DFT results

[vdW-DF2] CH3CH(OH)CH3 on a clean aluminum (111) surface, not dissociated, surface concentration 0.91E14 cm-2: shortest O-Al bond length between adsorbate and surface = 2.10 Å